Computed values

Crystal	Symmetry	System	Theory	Remark	Result
amorphous indium gallium zinc oxide with an atomic ratio of In:Ga:Zn = 2:3:1	-	O atom (bonded to 3 In; 3.57 Å from the defect) at an O vacancy (charge 0; the missing O was bonded to 1 In and 2 Ga; nearest metals Ga at 1.5 Å, Ga at 1.5 Å, In at 2.3 Å, Ga at 2.7 Å and Ga at 3.5 Å)	r2SCAN meta-GGA	not checked against measurements; a learned potential made the glass; with the core hole its sign may differ	initial-state O 1s binding-energy shift (relative to its element's mean in the defect-free film) -0.48 eV; initial-state O 1s binding-energy shift (relative to the same atom without the defect) -0.04 eV
gaseous GeCl	-	name: chlorogermylidyne radical	ωB97M-V//ωB97X-D3(BJ)	-	change in the cation's energy on relaxing from the neutral's geometry -0.12 eV; change in the anion's energy on relaxing from the neutral's geometry -0.17 eV
ordered Ge₀.₂₅Si₀.₇₅	P4̄m2	niobium replacing silicon (Nb_Si), chemically ordered alloy, 2g lattice site, coordination shell of 2 Si and 2 Ge with mean radius 2.38 Å	HSE06 hybrid DFT	less sure for a partly filled d or f shell; a charge may not be stable; this method missed its lab check	transition level above valence band (+1/0) 0.37 eV; transition level below conduction band (+1/0) 0.55 eV; transition level above valence band (0/-1) 0.57 eV; transition level below conduction band (0/-1) 0.36 eV
amorphous indium gallium zinc oxide with an atomic ratio of In:Ga:Zn = 3:1:1	-	O atom (bonded to 2 In and 1 Ga at 1.90 to 2.10 Å), pristine structure from quench run 4	HSE06 on r2SCAN geometries	such values missed their lab check; a learned potential made the glass	quadrupole coupling C_Q of ¹⁷O 4.61 MHz